Simulation summary

YLuF₆ [No. 10] by DFT (PBE) -> harmonic mean of the directional hole effective masses 2.027 m0
Ta2O5 [Pbam], +3.6% shear strain between [100] and [010] by mBJ (remark: doubtful) -> harmonic mean of the directional hole effective masses 7.672 m0
SnTiSe₄ [No. 82] by MACE-MPA-0 (machine-learned potential) -> volume 34 Å^3/atom
In₂PAs [No. 115] by PBE+rVV10L (remark: without LO-TO splitting) -> highest optical phonon frequency at Γ 285 1/cm
LiCu₇O₄ [No. 12] by DFT (PBEsol) -> wavenumber of the lowest-lying optical phonon at the Brillouin zone centre (negative if imaginary) 39.24 1/cm
NaCuCl2 [P3m1] by PBEsol0 -> computed minimum direct band gap 3.450 eV
GeC [No. 6], uniaxially strained by +1% along [100] by r2SCAN meta-GGA -> lattice constant a 5.144 angstrom, lattice parameter b 2.796 angstrom, cell length c 10.54 angstrom, density 5.567 g cm⁻³, mean nearest-neighbour (NN) spacing 1.800 angstrom, shortest C nearest-neighbour distance 1.497 angstrom
GaTe [No. 160] by PBE+D3(BJ) -> formation energy per atom -0.3 eV/atom [observed: GaTe (C2/m): formation enthalpy -78 kJ/mol, or -0.40421 eV/atom (298 K, calorimetry)]
Sn₃GeSSe₇, two-dimensional crystal by PW91 -> CBM depth below vacuum 5.5 eV
Ti4CdSnC2 [P-6m2] by SevenNet-l3i5 (machine-learned potential) -> volume 15 Å^3/atom
ScGaBN3 [P-3m1] by DFT (PBEsol) -> average electron effective mass 0.95 m0
sulvanite-type Cu₃TaSe₄, uniaxially strained by -1% along [111] by PET-OMat-S (machine-learned potential) -> elastic strain energy 0.283 meV/atom, longitudinal stress in uniaxial tension (+) or compression (−) -0.392 GPa
Y₃Sc₂InN₆ [No. 10] by DFT (PBEsol) -> computed band gap 0.5 eV
Pd₃Ni₃Mn₂N₂ [No. 99], uniaxially strained by +0.8% along [001] by DFT (PBE) -> DOS within ~0.2 eV of EF 0.659 states/eV per atom, spin polarisation in the vicinity of the Fermi level -44.14 %, maximum atom-resolved spin moment 4.181 μ_B, elastic strain energy 0.400 meV/atom, longitudinal stress in uniaxial tension (+) or compression (−) 1.425 GPa
In₂GaAlO₆ [No. 187] by DFT (PBE) -> volume 12 Å^3/atom
In₃GaTe₂Se₂ [No. 156], +1.6% strain along the [11-20] axis, no transverse cell relaxation by DFT-LDA (remark: doubtful: the gap is so narrow that the bands may be crossed or inverted) -> computed band gap 0.1 eV
Mo₃Fe₃N [No. 227] by r2SCAN+rVV10 (remark: not the ground state) -> DOS within ~0.4 eV of EF 0.734 states/eV per atom, spin polarisation in the vicinity of the Fermi level -0.77 %, maximum atom-resolved spin moment 2.517 μ_B
ZnSn₃O₄ [No. 25] by PBE+D3 -> average electron effective mass 0.53 m0
Sc₂Ta₂Al₃ [No. 191], -0.5% (0001) biaxial strain by r2SCAN meta-GGA -> DOS within ~0.2 eV of EF 0.535 states/eV per atom
SnGe4Si [P3m1] by PET-OMat-S (machine-learned potential) -> bulk modulus K 54 GPa
Ta3WO8 [Cmmm] by r2SCAN meta-GGA -> DOS within ~0.4 eV of EF 0.396 states/eV per atom
Ta2WAl9 [Fmmm] by DFT (PBE) -> DOS within ~0.4 eV of EF 0.289 states/eV per atom
MgZn₆O₇ [No. 12], uniaxially strained by +1.2% along [010] by r2SCAN meta-GGA -> computed minimum direct band gap 1.901 eV
CsKHfF₆ [No. 156], +2.4% (0001) biaxial strain by PET-OMat-S (machine-learned potential) -> elastic strain energy 2.805 meV/atom, average in-plane normal stress (+ tensile, − compressive) 0.945 GPa